Computed values

At the r²SCAN level, MnSi (P2_13, cubic) (lattice fixed to that of WSi) shows a DOS within ~0.2 eV of EF of 0.516 states/eV per atom, a spin polarisation near the Fermi level of -19.48 %, a VRH shear modulus G of 49.77 GPa, an E_VRH of 91.27 GPa, an elastic stiffness c11 of 100.5 GPa and an elastic stiffness c12 of -11.10 GPa.
At the MS2 level, Ba2AuCuAs2 (P-6m2) (at 6 GPa) shows a DOS within ~0.2 eV of EF of 0.107 states/eV per atom.
According to HSE06+D3(BJ), Sn3SSe3Te2 (P3m1, trigonal) has a DOS within ~0.2 eV of EF of 0.120 states/eV per atom.
According to PBEsol, CoCuAl (I4mm, tetragonal) (-1.5% [100] uniaxial strain) has a DOS within ~0.2 eV of EF of 0.534 states/eV per atom and an average Fermi velocity of 3.575 10⁵ m/s.